Calculated properties

tetragonal Pt₃TaCa₂Ge₄ in P-4m2, no. 115, neutral vacant platinum site (5-fold site), 30-atom cell, from the pure elements
functional: WC
remark: doubtful: it includes the strain energy of another functional's geometry
formation energy E_f: 1.57 eV

trigonal Al₃N₂As in P3m1, no. 156, neutral vacant arsenic site (site 2 of 2), 48-atom cell, from the pure elements
functional: DFT (LDA)
remark: doubtful: it includes the strain energy of another functional's geometry
formation energy E_f: -0.17 eV

tetragonal In₂CoSc₃ in P4/mmm, no. 123, neutral cobalt interstitial, 24-atom cell, from the pure elements
functional: DFT-PBEsol
formation energy E_f: 1.37 eV

hexagonal InTa₄C₂As in P-6m2, no. 187, neutral vacant indium site, 32-atom cell, from the pure elements
functional: DFT-r2SCAN
formation energy E_f: 2.09 eV

Ni₅SiSe₂, neutral vacant selenium site in a sheet, 32-atom cell, from the pure elements
functional: SCAN+rVV10
remark: doubtful: it includes the strain energy of another functional's geometry
formation energy E_f: 2.24 eV

rhombohedral Co₇Zr₄Ge₃Si₃ in R3m, no. 160, neutral vacant zirconium site (13-fold site), 34-atom cell, from the pure elements
functional: DFT-HSE06
remark: doubtful: it includes the strain energy of another functional's geometry
formation energy E_f: 3.85 eV

trigonal Ga₂NbZr₃C₂ in P3m1, no. 156, neutral vacant carbon site (next to 6 Zr), 32-atom cell, from the pure elements
functional: DFT-PBEsol
formation energy E_f: 2.99 eV

tetragonal Al₄CuTi in I4/mmm, no. 139, neutral aluminum antisite on the copper site, 24-atom cell, from the pure elements
functional: PET-OMat-S (machine-learned potential)
formation energy E_f: -0.50 eV

trigonal SnTi₂TaSe₈ in P3m1, no. 156, neutral vacant selenium site (site 2 of 8), 36-atom cell, from the pure elements
functional: MS-B86bl
remark: doubtful: it includes the strain energy of another functional's geometry
formation energy E_f: 0.75 eV

trigonal AlGaSeS in P3m1, no. 156, neutral sulfur antisite on the selenium site, 36-atom cell, from the pure elements
functional: MACE-MPA-0+D3(BJ) (machine-learned potential)
formation energy E_f: -0.30 eV

orthorhombic AlIn₃PSb₃ in Pmm2, no. 25, neutral antimony antisite on the indium site (site 3 of 3), 32-atom cell, from the pure elements
functional: r2SCAN+rVV10
remark: doubtful: it includes the strain energy of another functional's geometry
formation energy E_f: 1.87 eV

C15 Ir₂Sc in Fd-3m, no. 227, neutral vacant iridium site, 24-atom cell, Ir-rich
functional: TPSS
remark: doubtful: it includes the strain energy of another functional's geometry
formation energy E_f: 2.12 eV

rhombohedral Bi₂MnGeS₆ in R3, no. 146, neutral vacant bismuth site (site 1 of 2), 30-atom cell, from the pure elements
functional: r2SCAN+rVV10
remark: not the ground state; doubtful: it includes the strain energy of another functional's geometry
formation energy E_f: 1.95 eV

rhombohedral Sn₃TiS₇Se in R3m, no. 160, neutral vacant tin site, 24-atom cell, from the pure elements
functional: DFT-HSE06
remark: doubtful: it includes the strain energy of another functional's geometry
formation energy E_f: 1.94 eV

MgV4AlC2 in P-6m2, neutral Al vacancy, 32-atom cell, from the pure elements
functional: SevenNet-0 (machine-learned potential)
formation energy E_f: 2.14 eV

monoclinic NbZrHf₂S₈ in Pm, no. 6, neutral vacant sulfur site (site 1 of 8), 24-atom cell, from the pure elements
functional: PET-OMAD-S (machine-learned potential)
remark: doubtful: it includes the strain energy of another functional's geometry
formation energy E_f: 2.78 eV

tetragonal SnGa₄Pd₃La₂ in P-4m2, no. 115, neutral hydrogen interstitial, 30-atom cell, from the pure elements
functional: DFT-HSE06
remark: doubtful: it includes the strain energy of another functional's geometry
formation energy E_f: -0.09 eV

tetragonal Cu₃Ta in P4/mmm, no. 123, neutral vacant copper site (8-fold site), 32-atom cell, Cu-rich
functional: DFT-HSE06
remark: doubtful: it includes the strain energy of another functional's geometry
formation energy E_f: 0.87 eV

Han purple (BaCuSi₂O₆) in I4/mmm, no. 139, neutral copper antisite on the silicon site, 40-atom cell, from the pure elements
functional: DFT-PBEsol
remark: doubtful
formation energy E_f: 8.11 eV

rhombohedral Al₃RhCa₂ in R-3m, no. 166, neutral vacant aluminum site, 24-atom cell, from the pure elements
functional: BLYP
remark: doubtful: it includes the strain energy of another functional's geometry
formation energy E_f: 1.23 eV

tetragonal AgPdCa₄ in P4/mmm, no. 123, neutral silver antisite on the palladium site, 24-atom cell, from the pure elements
functional: DFT-HSE06
remark: doubtful: it includes the strain energy of another functional's geometry
formation energy E_f: 1.47 eV

K2Mg2Si2O7 in P-31m, neutral Si vacancy, 39-atom cell, from the pure elements
functional: PBEsol+D3(BJ)
remark: doubtful: it includes the strain energy of another functional's geometry
formation energy E_f: 14.97 eV

rhombohedral Y₄TeSe₂ in R-3m, no. 166, neutral vacant yttrium site (6-fold site), 28-atom cell, from the pure elements
functional: rev-vdW-DF2
remark: doubtful: it includes the strain energy of another functional's geometry
formation energy E_f: 1.07 eV

triclinic SnSi₈C in P1, no. 1, neutral vacant silicon site (site 8 of 8), 30-atom cell, from the pure elements
functional: DFT-PBEsol
formation energy E_f: 3.30 eV

SnPt3Se8 in C2/m, neutral Se vacancy (site 3 of 4), 24-atom cell, from the pure elements
functional: vdW-DF-cx
remark: doubtful: it includes the strain energy of another functional's geometry
formation energy E_f: 2.28 eV

tetragonal Ga₂ZnY in P4/mmm, no. 123, neutral zinc antisite on the gallium site, 32-atom cell, from the pure elements
functional: DFT-HSE06
remark: doubtful: it includes the strain energy of another functional's geometry
formation energy E_f: 0.44 eV

monoclinic Na₄RbI₅ in C2/m, no. 12, neutral sodium interstitial, 30-atom cell, from the pure elements
functional: DFT-r2SCAN
formation energy E_f: 2.11 eV

tetragonal Rh₃RuCa₂Si₄ in P-4m2, no. 115, neutral ruthenium interstitial, 30-atom cell, from the pure elements
functional: DFT-PBEsol
formation energy E_f: 1.89 eV

orthorhombic NiVZr in Amm2, no. 38, neutral vacant zirconium site (next to 5 Ni, 7 V and 4 Zr), 36-atom cell, from the pure elements
functional: MS1
remark: doubtful: it includes the strain energy of another functional's geometry
formation energy E_f: 3.27 eV

trigonal GaZnCuY₃Mg₃ in P3, no. 143, neutral gallium antisite on the yttrium site, 27-atom cell, from the pure elements
functional: DFT-PBEsol
formation energy E_f: 1.41 eV

orthorhombic MgCa₂PAs in Cmc2₁, no. 36, neutral arsenic antisite on the phosphorus site, 30-atom cell, from the pure elements
functional: DFT (LDA)
remark: doubtful: it includes the strain energy of another functional's geometry
formation energy E_f: -0.10 eV

cubic PtCeBa₂O₆ in Fm-3m, no. 225, neutral vacant cerium site, 40-atom cell, from the pure elements
functional: SevenNet-l3i5+D3(BJ) (machine-learned potential)
formation energy E_f: 12.14 eV